DFT results

Au8Mg in P-31m, trigonal
functional: DFT (r2SCAN)
formation enthalpy: -0.13 eV per atom

CaThSc2Si2 in P4/nmm
functional: DFT-PBEsol
formation enthalpy: -0.58 eV per atom

Th in Fm-3m
functional: DFT-PBE
formation enthalpy: 0.00 eV per atom

thulium borate in Cmcm, orthorhombic
functional: DFT (r2SCAN)
formation enthalpy: -3.43 eV per atom

InCuMg2 in P4/mmm, tetragonal
functional: DFT (r2SCAN)
formation enthalpy: -0.09 eV per atom

Th2Ni2LaN5 in Immm, orthorhombic
functional: DFT-PBEsol
formation enthalpy: -1.12 eV per atom

molybdenum dioxydichloride in Cc, monoclinic
functional: r2SCAN+D4
formation enthalpy: -1.66 eV per atom
experiment: MoO2Cl2 (phase not stated): formation enthalpy = -171.4 kcal/mol (298 K)

PaLaO4 in I4_1/amd, tetragonal
functional: DFT (r2SCAN)
formation enthalpy: -3.95 eV per atom

RbBaScGe2O7 in P21/m
functional: DFT (r2SCAN)
formation enthalpy: -2.58 eV per atom

MnBrCl in Pmm2, orthorhombic
functional: r2SCAN+rVV10
formation enthalpy: -1.36 eV per atom

AcB3O6 in C2/c
functional: DFT (r2SCAN)
formation enthalpy: -2.99 eV per atom

Ni8Y3 in P-4m2, tetragonal
functional: DFT (r2SCAN)
formation enthalpy: -0.26 eV per atom

FeBe3Al2 in R-3m
functional: DFT (r2SCAN)
formation enthalpy: -0.20 eV per atom

HfScO2Br2 in Pmm2, orthorhombic
functional: HSE06+D3
formation enthalpy: -2.61 eV per atom

rock-salt potassium bromide in Fm-3m, cubic
functional: DFT (r2SCAN)
formation enthalpy: -1.99 eV per atom
experiment: formation enthalpy = -2.0323 eV/atom (298 K)

Cu2Tl2GeS4 in P2/c, monoclinic
functional: HSE06+D3
formation enthalpy: -0.41 eV per atom

Ga3Pd2 in P-3m1, trigonal
functional: DFT (r2SCAN)
formation enthalpy: -0.54 eV per atom

wadeite-type potassium tetrasilicate
functional: DFT (r2SCAN)
formation enthalpy: -2.86 eV per atom
experiment: K2Si4O9 (β): formation enthalpy = -4330.4 kJ/mol (298 K)

Pt2PdCs2S4 in Fmmm, orthorhombic
functional: r2SCAN+rVV10
formation enthalpy: -0.89 eV per atom

Ni3RbS3 in Fmmm, orthorhombic
functional: DFT-PBE
formation enthalpy: -0.55 eV per atom

Re5Si3 in I4/mcm, tetragonal
functional: DFT (r2SCAN)
formation enthalpy: -0.11 eV per atom
experiment: formation enthalpy = -0.2038 eV/atom (tetragonal, 298 K, uncertainty 62.8 kJ/mol)

ThAsSe in P4/nmm
functional: r2SCAN+rVV10
formation enthalpy: -1.66 eV per atom

magnesium dimolybdate in P2_1/c, monoclinic
functional: DFT (r2SCAN)
formation enthalpy: -2.32 eV per atom

L12 Pt3Zn in Pm-3m
functional: DFT-PBEsol
formation enthalpy: -0.32 eV per atom